r2SCAN meta-GGA run on β-gallium(III) oxide, pair made of substitutional Sn on the Ga site and substitutional C on the O site, charge +1, at a 3-fold site of O and a 6-fold site of Ga, Cs symmetry, atom: the defect's C, with 1 O, 2 Ga and 1 Sn as neighbours finished: on-site IFC along the stiffest principal axis (rest of the lattice fixed) = 28.9 eV/Å², on-site force constant along the intermediate principal axis (all other atoms fixed) = 25.4 eV/Å², on-site force constant along the softest direction (all other atoms fixed) = 16.6 eV/Å²
r²SCAN-D4//ωB97X-D3(BJ) run on AsOCl2 + Cl⁺ + 2e⁻ channel in the electron ionization of gas-phase AsOCl3 (remark: not checked against measurements) finished: thermochemical threshold Eth(0 K) = 15.77 eV
HSE06 ΔSCF on r²SCAN+rVV10 geometries run on Si(100)-(2×1), with one OH and one H on each dimer, and every OH on the same side of the row, C atom (in a molecule with no bond to the surface; bonded to 3 H and Si; one of 3 alike) of intact adsorbed SiMe3(NMe2), coverage 0.85 per nm² (remark: not checked against measurements) finished: C 1s core-level shift relative to C bonded to 3 H and one Si in gas-phase SiMe3(NMe2) = -0.54 eV
LC-ωPBE-D3(BJ)/SMD//B3LYP-D4 run on aqueous Zr(OH)3-OZr(OH)3 + OH⁻ reaction (Zr–O cleavage, ZrO2 cluster model), 3 further explicit waters, etchant at 1 mol/L, hydrolysis (remark: this method missed its lab check; the metal has fewer neighbors than in many solids, so may react far more easily than its film; the metal may hold too few waters; ωB97M-V's barriers on metals are below measured ones; forms with a further bridge, which can be much lower, were left out) finished: free energy of activation ΔG_act (25 °C, max. rise from reactants or any prior minimum) = 49.7 kJ/mol, log10 of the Eyring rate constant per bond (s⁻¹) at 25 °C and 1 M etchant = 4.1
optB88-vdW//rev-vdW-DF2 run on cyclo-CH(O)CH2CH2CHCHCH adsorbed on Mo(110) (remark: the same calculation in rev-vdW-DF2 missed its lab check) finished: formation energy referenced to gas-phase H2O, CH4 and H2 = 3.46 eV
PW6B95-D3(BJ)//ωB97X-D3(BJ) run on gas-phase ligand-exchange reaction WF6 + Zn(C2H5)2 → W(C2H5)F5 + Zn(C2H5)F (remark: not checked against measurements) finished: activation enthalpy at 298 K relative to the separated reactants on the singlet surface = 48.1 kJ/mol
r²SCAN+rVV10 run on NaCl-type AlN with 4.17% Mg and 4.17% Hf substitution on the cation sublattice, stress-free, one quasi-random Al44Mg2Hf2N48 cell (remark: not checked against measurements) finished: unit-cell dimension a = 4.077 Å
ωB97M-V/SMD//B3LYP-D4 with 12 explicit outer waters plus a DLPNO-CCSD(T) correction found without them run on reaction [Cu(C2H4NO2)(H2O)] + C2H4NO2⁻ ⇌ [Cu(C2H4NO2)2]⁻ + H2O in aqueous solution, ligand, in any protonation state: glycinate (remark: the same calculation in ωB97M-V/SMD missed its lab check; the method's mean absolute error on like measurements is 2.3 log units) finished: common logarithm of the equilibrium binding constant at 25 °C = 6.0
ωB97X-D3(BJ) run on gaseous GeH(NMe2)2⁺, singlet, cation of: bis(dimethylamido)hydridogermanium finished: Ge–H distance (center to ligand) = 1.516 Å, Ge–N distance (center to ligand) = 1.746 Å, θ_min(H–Ge–N) = 117 deg, maximum H-Ge-N angle = 118 deg, N-Ge-N bond angle = 125 deg
rev-vdW-DF2 run on solid Al2(C6H11O)2Cl4 (C6H11O has SMILES [O-]C1CCCCC1), molecular crystal, space group P-1, 1 formula unit per primitive cell (remark: this method missed its lab check on differences between like compounds; melting and decomposition are ignored; this method overstates metal-organics' vapor pressures, on average over tenfold; this functional's sublimation energies depend on the pseudopotentials) finished: base-10 logarithm of the vapor pressure in Pa at 25 °C = -6.9, base-10 logarithm of the vapor pressure in Pa at 150 °C = 0.4, base-10 logarithm of the vapor pressure in Pa at 200 °C = 2.2, base-10 logarithm of the vapor pressure in Pa at 250 °C = 3.7, T_sub(P_vap = 1 Torr) = 471 K
LAK ΔSCF on r²SCAN geometries run on a-InGaZnO4 (low density, 5.53 g/cc), O atom (of a hydroxyl; neighbours Zn at 2.09 Å (which has 4 O), Ga at 2.11 Å (5 O), In at 2.15 Å (5 O); H at 0.993 Å; 0.99 Å from the defect) at interstitial H (charge +1; as a hydroxyl; nearest metals Zn at 2.5 Å, In at 2.6 Å, Zn at 2.6 Å, Ga at 2.7 Å and Zn at 2.9 Å) (remark: a learned potential made the glass; the structure isn't a minimum in HSE06; includes a lasting rearrangement of the glass; without the cell's charged background, about 0.2 eV higher per unit of positive charge) finished: O 1s core-level shift (CLS) from the mean O binding energy in the pristine film = 1.56 eV
ωB97X-D3(BJ) run on gaseous Ir(MeCp)⁺, doublet, cation of: (methylcyclopentadienyl)iridium finished: ZPE correction = 3.034 eV
HSE06 ΔSCF on r²SCAN geometries run on 4H-silicon carbide, interstitial Mo atom, 4H polytype, charge 0, atom: Si with 4 C at 1.79 to 1.88 Å, 4.0 Å from the defect (remark: such values missed their lab check; the frozen core may make Si's shifts 10 to 20% too large) finished: Si 2p core-level shift relative to the same site in the perfect crystal = -0.20 eV, Si 2p XPS chemical shift vs. the mean of all silicon sites in the defect-free crystal = -0.22 eV
r²SCAN on r²SCAN+rVV10 geometries run on 2H-stacked WS2 (P63/mmc) in which phosphorus substitutes for 1% of the sulfur atoms (impurity density 3.7×10²⁰ cm⁻³), bulk layered crystal, periodic array of neutral dopants, at the undoped r2SCAN+rVV10 lattice, no spin-orbit coupling (remark: not checked against measurements) finished: impurity potential seen by holes 0.34 eV from EV at a crystal momentum transfer of 0.46 Å⁻¹ (rms matrix element × V_cell) = 140 eV Å³
RPBE on r²SCAN geometries run on interstitially incorporated Mo in amorphous TiB2, relaxed from the largest voids, mean over sites (remark: the same calculation in r2SCAN missed its lab check; a learned potential made the glass; the glass settled further at some sites; single hops understate the barrier to diffusion) finished: migration barrier of the lowest-energy single hop, relative to its starting site = 2.40 eV, saddle-point solution energy of the lowest-barrier hop vs. bulk Mo = 1.73 eV
transition-state theory on rev-vdW-DF2//r²SCAN+rVV10 run on Co(0001) (clean surface), reaction CoCp2 → Co(C5H5)* + C5H5* (CoCp2 = bis(cyclopentadienyl)cobalt) at a full inhibitor layer of (dimethylamino)trimethylsilane (bound by SiMe3(NMe2) → SiC5H14N* + ½ H2; 2.0 per nm²), less one molecule per cell,, 1.47 nm² cell, gas at 10 Pa (remark: not checked against measurements; from a constrained structure, not a true saddle; the inhibitors move aside, over an unknown barrier; with estimated vibrations) finished: log10[k(250 °C)/s⁻¹] for the adsorbed precursor state reacting = 0.2
ωB97M-V//ωB97X-D3(BJ) run on complex of Ti(C2H5)Cl3 with Al(C2H5)2Cl formed when TiCl4 and Al(C2H5)3 exchange ligands in the gas phase, singlet (remark: not checked against measurements) finished: 298 K enthalpy referenced to the isolated reactants = -107.0 kJ/mol
r²SCAN-D4/SMD//B3LYP-D4 run on conversion of H2O and Si(OH)2(GeH3)2 to Si(OH)3(GeH3) and GeH4 in an aqueous medium, undissociated molecules at 1 mol/L in pure water, no explicit solvent (remark: checked against only a few measurements) finished: Gibbs free energy of reaction at 25 °C = -108.8 kJ/mol
optB88-vdW//rev-vdW-DF2 run on reaction AlCpCl* → Al(Cp)* + Cl* on Al-terminated Al3Ta(110) (remark: the same calculation in rev-vdW-DF2 missed its lab check; the top lies below the separated reactants or products) finished: transition-state energy relative to the adsorbed reactant = 0.31 eV
HISS run on V_Ga close to the interface of amorphous Al2O3 deposited on amorphous InGaZnO4, 0.4 Å into the amorphous InGaZnO4 from interface 1 (remark: one site in one model; the glass itself may hold the carrier; includes a wider rearrangement of the stack; the same calculation in HSE06 missed its lab check) finished: Fermi level above the amorphous InGaZnO4 VBM at which charge states -1 and -3 have equal formation energy = 2.58 eV
HISS run on Si dangling bond (three O back bonds) near the SiO2/Si(001) interface (model 3), 3.6 Å into the amorphous SiO2 from interface 2, total charge 0, reaction: Si• + H2O → Si-OH + H (remark: one path at one site in one model; the released atom ends up bonded, not free; not checked against measurements) finished: ΔEIS vs. DB⁰ + H2O(g) = -0.23 eV, apparent reaction barrier measured from the isolated neutral dangling bond and gaseous H2O = 0.90 eV
HSE06 on r²SCAN geometries run on amorphous multicomponent oxide with In, Ga and Zn cations in a mole ratio of 1:3:2, Ga atom (neighbours O at 1.83, 1.86 and 1.86 Å; nearest metal Ga at 3.11 Å; 1.57 Å from the defect) with the most spin in its sphere at an O vacancy (charge +1; the missing O was bonded to 2 Ga and 1 Zn; nearest metals Ga at 1.6 Å, Zn at 1.9 Å, Ga at 2.5 Å, Ga at 3.0 Å and In at 3.5 Å) (remark: not checked against measurements; a learned potential made the glass; it may ionize in a larger cell; this method's Ga and In couplings were 30 to 70% too small in two measured radicals; the isotropic part lacks core polarization; this form is never the stable one in HSE06) finished: ⁶⁹Ga isotropic hyperfine coupling constant = 2773 MHz, principal hyperfine parameter Aii(⁶⁹Ga), smallest by absolute value = 2701 MHz, gallium-69 principal hyperfine parameter A of intermediate magnitude = 2702 MHz, largest-magnitude ⁶⁹Ga A-tensor principal component = 2917 MHz
LAK on r²SCAN geometries run on amorphous oxide of Ga and Zn in the atomic ratio 1:1, O vacancy holding one H (charge 0; as H on metal; the missing O was bonded to 2 Ga and 1 Zn; nearest metals Ga at 1.8 Å, Ga at 2.0 Å, Zn at 2.4 Å, Ga at 3.6 Å and Ga at 3.7 Å) (remark: not checked against measurements; a learned potential made the glass; this form is never the stable one in HSE06) finished: In, Ga and H hyperfine-induced ESR width (SD of the full spectrum about its centre) = 14.0 mT, rms width of the whole ESR spectrum from In, Ga and H hyperfine coupling with the dominant nucleus omitted = 3.6 mT, fractional spin participation ratio in a supercell of approximately 160 atoms = 0.037
rev-vdW-DF2//r²SCAN+rVV10 run on Ru(0001) (clean surface), reaction HfCl4 → HfCl3* + Cl* at a full inhibitor layer of ethanethiol (bound by EtSH → C2H5S* + ½ H2; 6.3 per nm²), 1.57 nm² cell (remark: not checked against measurements; the inhibitors move aside, over an unknown barrier) finished: reaction energy from the separated reactants to the adsorbed products = 1.24 eV